Within PBEsol+DMFT, iron on the tungsten site in monoclinic WSnS4 (space group No. 8) (site fraction 1/6) is found to have a largest screened d-shell local moment in the paramagnetic phase of 0.554 Bohr magnetons and a largest instantaneous d-shell magnetic moment of 1.845 Bohr magnetons. Within DFT (PBEsol), the monoclinic Co2Ag2Cu (001) surface (space group No. 12) (film thickness 11.0 Å) is found to have a net spin moment of 0.69 Bohr magnetons per atom. Co3Cu4 (space group R-3m) was studied in DFT (PBEsol), where its E_form equals 0.13 eV/atom. Within DFT (PBEsol), orthorhombic AgInHfS3 (space group No. 63) is found to have a computed VBM–CBM gap of 0.68 eV. Within PET-OMat-S (machine-learned potential), tetragonal Ti2TaNbAl12 (space group No. 123) is found to have an incompressibility of 113 GPa. Within HSE06 hybrid DFT, neutral vanadium on the iridium site in cubic V6IrAl (space group No. 200) (32-atom supercell, elemental reference states) (remark: doubtful: it includes the strain energy of another functional's geometry) is found to have a formation enthalpy of 2.48 eV. Within r2SCAN meta-GGA, the hexagonal GaAl2C (10-10) surface (space group No. 194) (film thickness 5.3 Å) is found to have an average nearest-neighbor distance of 2.172 Å, a film thickness t from the outermost nuclear positions of 6.463 Å and a minimum nearest-neighbour distance of 1.992 Å. Within HSE06 hybrid DFT, the tetragonal Sc5Al3 (100) surface (space group No. 139) (film thickness 10.9 Å) is found to have a computed VBM–CBM gap of 0.00 eV. the tetragonal Rh5CoAl4 (110) surface (space group No. 123) (film thickness 6.3 Å) was studied in vdW-DF (remark: doubtful: it includes the strain energy of another functional's geometry), where its surface energy σ equals 1.78 J/m^2. the tetragonal Sc2IrPt (110) surface (space group No. 123) (film thickness 6.8 Å) was studied in HSE06 hybrid DFT, where its work function equals 3.97 eV. Within mBEEF, tetragonal ScHfAu4 (space group No. 123) is found to have a N(E) within ~0.2 eV of EF of 0.225 states/eV per atom. Within r2SCAN meta-GGA, the hexagonal CaPtGe (10-10) surface (space group No. 189) (film thickness 12.1 Å) is found to have a work function of 2.77 eV. hexagonal BaCuSn (space group No. 194) was studied in BEEF-vdW, where its N(E) within ~0.4 eV of EF equals 0.709 states/eV per atom. Within r2SCAN meta-GGA, the (111) surface of Rh6Al2B (space group Fm-3m) (18.0 Å film) is found to have a surface energy σ of 1.99 J/m^2. Within r2SCAN meta-GGA, monoclinic Pd2AsSe (space group No. 14) is found to have a N(E) within ~0.4 eV of EF of 0.456 states/eV per atom. tetragonal Ta2W3TiC6 (space group No. 99) was studied in r2SCAN meta-GGA, where its N(E) within ~0.4 eV of EF equals 0.386 states/eV per atom. Neutral chromium on the copper site in cubic CrPt6Cu (space group No. 225) (32-atom simulation cell) was studied in DFT (PBEsol) (remark: doubtful), where its net spin magnetisation per cell equals 11.5 Bohr magnetons. Cu substituting for Pd (4-fold site) in La2Pd3AgP4 (space group C222) (1 in 9) was studied in PET-OMat-S (machine-learned potential), where its ΔE_sub equals 0.76 eV. Within r2SCAN meta-GGA, tetragonal Ba2AgZn4Al3 (space group No. 115) is found to have an a-axis lattice constant of 4.647 Å and a c-axis lattice parameter of 10.53 Å. Within HSE06 hybrid DFT, the tetragonal HfZrAuAg (110) surface (space group No. 99) (film thickness 12.2 Å) is found to have a computed VBM–CBM gap of 0.00 eV. the monoclinic RhNi5Cu6 (001) surface (space group No. 10) (film thickness 12.3 Å) was studied in DFT (PBEsol), where its net spin moment equals 0.14 Bohr magnetons per atom. The (110) surface of TiW2Mn (space group F-43m) (6.5 Å film) was studied in PBEsol+SOC, where its surface energy σ equals 3.15 J/m^2. trigonal Ba3As2S8 (space group No. 164) was studied in rSCAN (remark: doubtful: it includes the strain energy of another functional's geometry), where its E_form equals -1.29 eV/atom. Within HSE06 hybrid DFT, the rhombohedral CdHgZn3Te5 (11-20) surface (space group No. 160) (film thickness 4.4 Å) is found to have a computed minimum direct energy gap of 2.733 eV.